Computed values

H-terminated Ge(111) (one H per surface Ge atom), recoil ejection of GeH from the surface, surface-normal impulse toward the vacuum on all of GeH, linked to the slab by 3 Ge–Ge bonds, its Ge located 1.55 Å below the uppermost atom, 1.25 nm² cell at 0 K / r2SCAN (remark: Bader's method divides the host's own bonds unreliably) / QTAIM charge of the kicked Ge atom prior to the kick: 0.28 e / mean Bader charge on the bonded Ge neighbors before the kick: 0.00 e
Si0.5Ge0.5(100)-(2×1):H surface (initially one H per dimer atom) with HCl added at a coverage of 1.6 nm⁻², recoil ejection of GeH2 from the surface, kick along the outward normal to the group GeH2 as a whole, which has 1 Ge-Ge and 1 Ge-Si bonds to the surface and whose Ge lies 1.82 Å below the highest atom, 1.22 nm² cell at 0 K / r2SCAN (remark: Bader's method divides the host's own bonds unreliably) / QTAIM charge of the kicked Ge atom prior to the kick: 0.47 e / mean Bader charge on the bonded Ge neighbors before the kick: -0.11 e / mean Bader charge on the bonded Si neighbors before the kick: 0.07 e